First-principles data

With MS1, we obtain for Hf substituting for Ta in TaVAl6 (P4/mmm) (1 in 4) an electronic DOS in a window of about ±0.4 eV centered on the Fermi energy of 0.242 states/eV per atom. Calculations on Y2PdAg (P4/mmm) with TASK yield an electronic DOS in a window of about ±0.4 eV centered on the Fermi energy of 0.587 states/eV per atom. Calculations on Si substituting for C in Ni3C (R-3c) (1 in 8) with r²SCAN yield an electronic DOS in a window of about ±0.4 eV centered on the Fermi energy of 0.573 states/eV per atom. Calculations on YIn3 (C2/m) with PBEsol yield an electronic DOS in a window of about ±0.4 eV centered on the Fermi energy of 0.419 states/eV per atom. With HISS, we obtain for the point defect Hf_Au in TiAu4 (I4/m) (x_Hf = 4.17%) an electronic DOS in a window of about ±0.4 eV centered on the Fermi energy of 0.335 states/eV per atom. With PBEsol, we obtain for Br substituting for N (site 2 of 2) in Al8C3N4 (R-3m) (8.33% Br) (remark: doubtful: this method may have relaxed the cell to another structure than the given one) an electronic DOS in a window of about ±0.4 eV centered on the Fermi energy of 0.136 states/eV per atom. With r²SCAN, we obtain for the point defect Ta_Ir× in Zr2Ta3Ir (P6_3/mmc) (36 atoms per supercell) (remark: doubtful: the average over energy may be far from the value at the Fermi level itself, and can even change the other way) an electronic DOS in a window of about ±0.4 eV centered on the Fermi energy of 0.708 states/eV per atom. Calculations on the point defect Au_Pd in ScPdP (P31m) (1 in every 9 substituted) with PBEsol (remark: doubtful: the average over energy may be far from the value at the Fermi level itself, and can even change the other way) yield an electronic DOS in a window of about ±0.4 eV centered on the Fermi energy of 0.223 states/eV per atom. With HSE06, we obtain for the point defect V_Ti× (site 2 of 2) in WTi3O8 (C2/m) (36 atoms per supercell) an electronic DOS in a window of about ±0.4 eV centered on the Fermi energy of 0.111 states/eV per atom, a spin polarization near the Fermi level of 53.81 %, a total magnetic moment per cell of 2 Bohr magnetons and a maximum atom-resolved spin moment of 0.376 Bohr magnetons. Calculations on P substituting for C (site 1 of 7) in Nb2W2Mo3C7 (P3m1) (4.76% P) with HSE06 yield an electronic DOS in a window of about ±0.4 eV centered on the Fermi energy of 0.252 states/eV per atom. Calculations on the point defect P_O (4-fold site) in orthorhombic LaTiO3 (Pnma) (1 in every 24 substituted) with PBEsol yield an electronic DOS in a window of about ±0.4 eV centered on the Fermi energy of 0.420 states/eV per atom. Calculations on a neutral Ir-on-Ag antisite (site 2 of 3) in Sc6IrAg5 (C2/m) (36-atom cell) with HISS yield an electronic DOS in a window of about ±0.4 eV centered on the Fermi energy of 0.507 states/eV per atom.